* gas-phase reaction Ti(OH)F3 + H2O → Ti(OH)2F2 + HF: ωB97X-D3(BJ) newly formed Ti–O bond distance in product 1 1.77 Å, Mayer's bond order for the new titanium-oxygen bond in the first-listed product 1.07, Hirshfeld charge of Ti in the first product 0.76 e, H-F bond length in the second product (bond formed by the reaction) 0.93 Å, H–F Mayer bond order in the second product (new bond) 0.97
* product complex of Ti(CH3CH(CH3)O)4 + HI → Ti(CH3CH(CH3)O)3I + CH3CH(CH3)OH (gas-phase protolysis), singlet: ωB97X-D3(BJ) d(Ti–O) for the bond broken by the reaction 2.22 Å, Mayer bond order of the Ti–O bond broken in the reaction 0.35, d(H–I) for the bond broken by the reaction 2.66 Å, Mayer bond order of the H–I bond broken in the reaction 0.06, Ti–I distance (bond formed in the reaction) 2.70 Å, Mayer bond order (MBO) of the Ti–I bond created during the reaction 0.81
* second transition state of Ti-O bond breaking during aqueous etching of TiO2 with H2SO4 (modeled by the Ti(OH)3-OTi(OH)3 cluster), 3 further explicit waters, etchant at 1 mol/L, its parts already together, a path on which the metal first binds the new group; at this point: H transfer: B3LYP-D4/C-PCM d(Ti–O) for the bond to the leaving group 1.959 Å, magnitude of the imaginary vibrational frequency 736 cm⁻¹